Q: What does rev-vdW-DF2 give for the reaction Ti(CH3CH(CH2)CH3)CpCl2* + H* → TiCpCl2* + CH3CH(CH3)CH3* on Al-terminated Al3Ti(110) (remark: this method missed its lab check)?
A: The reaction barrier referenced to the separately adsorbed reactants is 0.73 eV.

Task: estimate the rev-vdW-DF2 result for CH₂CHCCH* + O* -> CHCHCCH* + OH* on Ir (211) (remark: this method missed its lab check).
Answer: reaction barrier referenced to the separately adsorbed reactants 1.56 eV

Q: What does r2SCAN+rVV10//rev-vdW-DF2 give for CH₂C(CH)O* + O* -> CHC(CH)O* + OH* on Ru (10-15) (remark: the same calculation in rev-vdW-DF2 missed its lab check)?
A: The reaction barrier referenced to the separately adsorbed reactants is 1.77 eV.

Task: estimate the RPBE//rev-vdW-DF2 result for the reaction between adsorbed acetylacetonate and adsorbed atomic oxygen forming CH₃C(O)CHC(CH₂)O* and OH* on Rh(111) (acac: acetylacetonate).
Answer: reaction barrier referenced to the separately adsorbed reactants 1.17 eV